- Al2Cu [P-3m1, #164], (10-10) surface, thickness t = 9.8 Å: PET-OMat-S (machine-learned potential) surface energy 1.01 J/m2
- CuAl2-type Zr2Rh, (101) surface, thickness t = 6.3 Å: r2SCAN+SOC (remark: doubtful: it includes the strain energy of another functional's geometry) surface energy 1.85 J/m2
- WC-type niobium(III) nitride, (11-20) surface, thickness t = 4.4 Å: PBE surface energy 2.91 J/m2
- Bi2O3 (bismuth sesquioxide) [R-3c, #167], (0001) surface, thickness t = 9.2 Å: PBE+D3(BJ) (remark: doubtful: it includes the strain energy of another functional's geometry) surface energy 0.50 J/m2
- ZrCuSiAs [P4/nmm], (100) surface, 7.3 Å film: optB88-vdW (remark: doubtful: it includes the strain energy of another functional's geometry) surface energy 1.79 J/m2
- InAlN2 [P3m1, #156], (11-20) surface, thickness t = 6.6 Å: PBE (remark: doubtful: it includes the strain energy of another functional's geometry) surface energy 1.32 J/m2
- full-Heusler ZrCo2Sn, (110) surface, thickness t = 6.6 Å: PBEsol surface energy 1.77 J/m2
- InGa2As3 [Cmc2_1, #36], (110) surface, thickness t = 4.0 Å: PBEsol surface energy 0.48 J/m2
- Fe5Ni [Cmmm, #65], (010) surface, thickness t = 6.0 Å: SevenNet-l3i5 (machine-learned potential) surface energy 2.44 J/m2
- GaInN2 [R-3m, #166], (11-20) surface, thickness t = 6.3 Å: PBE surface energy 1.13 J/m2
- AgLiCl2 [R-3m, #166], (10-10) surface, thickness t = 8.6 Å: LDA (remark: doubtful: it includes the strain energy of another functional's geometry) surface energy 0.35 J/m2
- wurtzite zinc monoselenide, (10-10) surface, thickness t = 3.4 Å: PET-OMAD-S (machine-learned potential) surface energy 0.30 J/m2; vs experimental value: ZnSe (F-43m): surface energy 0.6 J/m² ((110) face, fracture energy, fracture experiments)
- Nb2C (niobium hemicarbide) [P-3m1, #164], (11-20) surface, thickness t = 4.7 Å: PBEsol surface energy 3.24 J/m2
- CoGe (cobalt monogermanide) [Pm-3m, #221], (110) surface, thickness t = 8.2 Å: PBEsol surface energy 0.83 J/m2
- δ-NbNi3, (100) surface, thickness t = 8.4 Å: LDA (remark: doubtful: it includes the strain energy of another functional's geometry) surface energy 2.64 J/m2
- ZrSi2 (zirconium disilicide) [Cmcm, #63], (001) surface, thickness t = 9.2 Å: AM05 (remark: doubtful: it includes the strain energy of another functional's geometry) surface energy 1.78 J/m2
- Al6AsP2Sb3 [Cm, #8], (010) surface, thickness t = 18.6 Å: PET-OMAD-S (machine-learned potential) surface energy 0.61 J/m2
- L12 LaPd3 [Pm-3m], (111) surface, 9.6 Å film: PET-OMat-S (machine-learned potential) surface energy 0.97 J/m2
- Cu2NiSn [Cmcm, #63], (001) surface, thickness t = 8.7 Å: r2SCAN (remark: doubtful: it includes the strain energy of another functional's geometry) surface energy 1.20 J/m2
- Fe2Co [Fmmm], (100) surface, 5.6 Å film: PBEsol surface energy 2.92 J/m2
- MgO (magnesium monoxide), (110) surface, thickness t = 17.9 Å: PBEsol surface energy 2.36 J/m2; vs experimental value: MgO (Fm-3m): mean surface energy 1.04 J/m² (powder, smoke particles, heat of solution)
- LaRu2P2 [I4/mmm, #139], (101) surface, thickness t = 7.5 Å: PBEsol surface energy 1.76 J/m2
- TiWAl4 [Amm2, #38], (010) surface, thickness t = 7.7 Å: PBE surface energy 1.72 J/m2
- ZrTi2N3 [C2/m, #12], (100) surface, thickness t = 19.6 Å: LDA (remark: doubtful: it includes the strain energy of another functional's geometry) surface energy 1.54 J/m2